(101) surface of α-cristobalite SiO₂ with 4.9 Q³ silanols/nm², band of the O-H stretch of weakly hydrogen-bonded OH bonded to Ru and Si (one mode per cell) at the reacting site after the step O-Ru(EtCp)* + N2H4 → O-Ru(NHNH2)* + EtCpH (earlier: Ru(EtCp)(dmpd) binds at O-H and loses dmpd as Hdmpd; dmpd = 2,4-dimethylpentadienyl), 1.6 nm² cell; GGA-PBEsol (remark: the product may have lower forms); mean length of the stretching bonds 0.992 Å
an extra Cl atom in amorphous Ti42C17N41, in one cell, at the most stable site, with nearby atoms Ti 2.38, Ti 2.42, N 2.64, Ti 2.98 Å away, without zero-point energy; r²SCAN (remark: not checked against measurements; a learned potential made the glass); solution energy at the most stable site (per atom, from Cl2 gas) -1.67 eV
outward diffusion of C at the ferromagnetic Ni(111) surface, 2.1 C atoms/nm², from its most stable site up to 2.15 Å deep to that on the surface; r²SCAN+rVV10 + harmonic transition-state theory on rescaled rev-vdW-DF2 geometries and vibrations (remark: the same calculation in rev-vdW-DF2 missed its lab check); log10 of the rate constant in s⁻¹ (200 °C) -0.3; log10 of the rate constant in s⁻¹ (300 °C) 2.0; log10 of the rate constant in s⁻¹ (400 °C) 3.7
Cl loss from CoCl₂* to give CoCl* and Cl* on the Si-terminated (111) facet of CoSi₂ already carrying 16.1 Si adatoms per nm², 1.12 nm² cell; harmonic transition-state theory on rev-vdW-DF2 (remark: this method missed its lab check on clean surfaces' barriers); log10 of the backward rate constant in s⁻¹ (300 °C, per site at unit coverages) 4.2; log10 of the reaction probability per collision from the gas (300 °C) 0.0
aqueous acid attack by H₃O⁺ on cluster-modeled low-k organosilicate (Si(CH₃)F₂-OSiH₃) with hydrolytic Si-O bond rupture, 3 further explicit waters, etchant at 1 mol/L, a second alternative to the lowest path found, associative path; ωB97M-V/C-PCM//B3LYP-D4 (remark: this method missed its lab check; probably too high, as the hydronium must stay beside the bond); Gibbs energy barrier at 25 °C (largest rise from the reactants or any minimum reached first) 111.3 kJ/mol
Re cluster with 5 atoms on Ti(0001), lowest heaped or upright form; GGA-PBEsol (remark: the program warned about an electronic state; the slab's magnetism may be an artefact); shortest Re-Re distance within the cluster 2.37 Å; shortest distance to a surface Ti atom 2.36 Å; net Hirshfeld spin moment on the cluster 0.0 μB; adhesion energy against the free cluster frozen in this shape (positive if bound) 21.04 eV
TiN(111) slab capped by a complete O plane in place of the next N plane, with one O–H bond per three capping O atoms, In atom (in C2H6In; bonded to 2 C, and to 2 O of the surface) of the adsorbed product of the step O-H* + InMe3 → O-InMe2* + CH4, coverage 1.08 per nm²; r²SCAN+rVV10 (remark: an idealized termination; the product may have lower forms); bond length In-C 2.15 Å; shortest bond length In-O (to the surface) 2.25 Å; longest bond length In-O (to the surface) 2.31 Å; height above the adsorbate-free surface's top heavy atom 1.8 Å
gas-phase ligand-exchange reaction ScBr₃ + BCl₃ → ScBr₂Cl + BBrCl₂; r²SCAN-D4//ωB97X-D3(BJ) (remark: not checked against measurements); reaction enthalpy at 298 K 12.3 kJ/mol